Calculated properties

magnesium oxide, Li–Sc defect pair (LiMg–ScMg), charge +1, spin 1/2, about Cs symmetry, nucleus: O with 1 Sc at 2.06 Å, 4 Mg at 2.09 to 2.14 Å and 1 Li at 2.22 Å, 3.01 Å from the atom with the most spin, mean of 2 alike by DD-PBE0 on HSE06 geometries (remark: HSE06, which gave the structure, may spread the hole too far) -> isotropic hyperfine interaction with the oxygen-17 nucleus -1.62 MHz, ¹⁷O dipolar hyperfine coupling T (A∥ = a$_{iso}$ + 2T) -3.14 MHz, quadrupolar coupling constant χ of oxygen-17 -0.76 MHz, spin density integrated over the atom's Voronoi cell 0.016 electrons
individual In atom on a free-standing 1H-WSe$_2$ monolayer in which O occupies one Se site of the upper Se plane by RPBE on r2SCAN+rVV10 geometries (remark: the same calculation in r2SCAN+rVV10 missed its lab check) -> most favourable site energy, adatom on the perfect sheet taken as zero 0.03 eV
formation of MoH(C$_6$H$_6$)Cl(CO)$_2$ from Mo(C$_6$H$_6$)(CO)$_2$ and HCl by gas-phase oxidative addition by ωB97M-V//ωB97X-D3(BJ) (remark: this method missed its lab check on transition metals' reaction enthalpies; the path may end in a higher isomer of the product) -> ΔH$_{rxn}$ at 298 K -161.7 kJ/mol, free enthalpy of reaction Δ$_r$G at 100 °C and 1 bar -108.7 kJ/mol, free enthalpy of reaction Δ$_r$G at 200 °C and 1 bar -94.3 kJ/mol, free enthalpy of reaction Δ$_r$G at 300 °C and 1 bar -79.8 kJ/mol, free enthalpy of reaction Δ$_r$G at 400 °C and 1 bar -65.5 kJ/mol
InGaZnO$_4$ with an amorphous structure, In atom (neighbours O at 2.09, 2.17, 2.25, 2.26 and 2.50 Å; nearest metal Zn at 3.22 Å; 2.15 Å from the defect) with the most spin in its sphere at an O vacancy with one H 4.1 Å away (charge 0; as H on metal; the missing O was bonded to 2 In, 1 Ga and 1 Zn; the metals nearest to the vacant site are In at 1.9 Å, In at 2.1 Å, Zn at 2.2 Å, Ga at 3.3 Å and Ga at 3.4 Å) by LAK on r2SCAN geometries (remark: not checked against measurements; a learned potential made the glass; it may ionize in a larger cell; the isotropic part lacks core polarization; this form is never the stable one in HSE06) -> isotropic hyperfine interaction with the indium-115 nucleus 3643 MHz, ¹¹⁵In hyperfine coupling tensor principal component (smallest in magnitude) 3558 MHz, ¹¹⁵In hyperfine interaction along the principal axis of second-strongest coupling 3558 MHz, ¹¹⁵In A-tensor principal value (largest by absolute value) 3812 MHz
gallium nitride, Pt incorporated on the Ga sublattice (PtGa), charge +2, spin 1/2, about Cs symmetry, nucleus: Ga with 4 N at 1.92 to 1.97 Å, 3.29 Å from the atom with the most spin, mean of 2 alike by PBEsol on HSE06 geometries -> C$_Q$(⁶⁹Ga) 18.1 MHz, spin density integrated over the atom's Voronoi cell 0.012 electrons
bare rutile GeO$_2$(110), ordered monolayer of the carboxylic acid C9H18O2 (R-COOH → RCOO* + H*, R = octyl, H* on a surface anion), Γ = 3.74 molecules nm⁻², 2/cell by rev-vdW-DF2 (remark: this kind of calculation missed its lab check; sensitive to the slab's thickness; such tilts were far too large) -> mean polar angle of the tail axes w.r.t. the surface normal 49.5 degrees
one O2 molecule on free-standing graphene with a divacancy whose 4 rim atoms are replaced by O by r2SCAN+rVV10 (remark: r2SCAN+rVV10 missed its lab check on the few such cases measured; may not be converged; one such state, which may not be the lowest) -> E(chemisorbed) − E(free gas) 0.41 eV
Co(iPr-amd)2 adsorbed on Si-terminated CoSi2(111) precovered with 6.1 Co per nm², 1.49 nm² cell, iPr-amd: N,N'-diisopropylacetamidinate by rev-vdW-DF2 (remark: this method missed its lab check on clean surfaces; the program warned about an electronic state; it binds differently on the clean surface) -> weakening of adsorption relative to the clean surface (positive if weaker) -1.24 eV
aqueous cleavage of the Ge-Ge bond of GeH3-GeH3 (a cluster model of germanium) by HF with H3O⁺, 1 M pre-complexed etchant, +3 explicit H2O, direct reaction, no adduct formed by r2SCAN-D4/SMD//B3LYP-D4 (remark: this method missed its lab check) -> Gibbs free energy of the reactant complex relative to the separated reactants at 25 °C 31.2 kJ/mol, ΔG$_{PC}$ relative to isolated reactants (T = 25 °C) 27.6 kJ/mol
rhombohedral perovskite LAO, Sb incorporated on the Al sublattice (SbAl), charge 0, atom: Sb with 6 O at 2.08 to 2.18 Å, part of the defect by r2SCAN ΔSCF (remark: such values missed their lab check, which had only other elements) -> Sb 3d BE shift referenced to the antimony-on-aluminum defect with charge +2 -1.90 eV, initial-state contribution to the Sb 3d core-level shift relative to substitutional Sb on the Al site in charge state +2 -1.73 eV, final-state component of the Sb 3d CLS (vs. Sb_Al with q = +2) -0.17 eV
the gas-phase insertion NbH3Cp2 + SiF2 → NbH2(SiHF2)Cp2 by ωB97M-V//ωB97X-D3(BJ) -> Eckart tunnelling correction κ for the highest-energy TS at 100 °C 1, Eckart tunnelling correction κ for the highest-energy TS at 200 °C 1, Eckart tunnelling correction κ for the highest-energy TS at 300 °C 1, Eckart tunnelling correction κ for the highest-energy TS at 400 °C 1
gas-phase abstraction Rh(EtCp)(CO)2 + F → Rh(cyclo[C(CH2CH2)CHCHCHCH])(CO)2 + HF by ωB97M-V//ωB97X-D3(BJ) (remark: this method missed its lab check on transition metals' reaction enthalpies) -> ΔH$_{rxn}$ at 298 K -137.4 kJ/mol, free enthalpy of reaction Δ$_r$G at 100 °C and 1 bar -146.8 kJ/mol, free enthalpy of reaction Δ$_r$G at 200 °C and 1 bar -149.7 kJ/mol, free enthalpy of reaction Δ$_r$G at 300 °C and 1 bar -152.8 kJ/mol, free enthalpy of reaction Δ$_r$G at 400 °C and 1 bar -155.9 kJ/mol